According to PBEsol on r²SCAN+rVV10 geometries, rock-salt CaO with 4 Sr for Ca in 16 formula units (one quasi-random cell, stress-free, space group Fmm2, pseudocubic axes a ≤ b ≤ c) (remark: not checked against measurements) has a mean Born effective charge Z*_aa of Ca of 2.36 e, an average Z*_bb(Ca) of 2.36 e, an average Born effective charge of Ca along the c axis of 2.34 e, a mean Born effective charge Z*_aa of Sr of 2.47 e, an average Z*_bb(Sr) of 2.47 e and an average Born effective charge of Sr along the c axis of 2.52 e. At the DFT (r2SCAN) level, an ordered alloy with V on 1 of 16 Ru sites in Ru (P63/mmc) (neutral Ru15V cell of symmetry P-6m2, in tension along [0001], other stresses relaxed) shows an ε_trans along [21̄1̄0] at ε_axial = +10.5% of -1.8 %, an ε_trans along [21̄1̄0] at ε_axial = +11.1% of -1.9 %, an ε_trans along [21̄1̄0] at ε_axial = +12.5% of -2.2 % and an ε_trans along [21̄1̄0] at ε_axial = +15% of -2.8 %.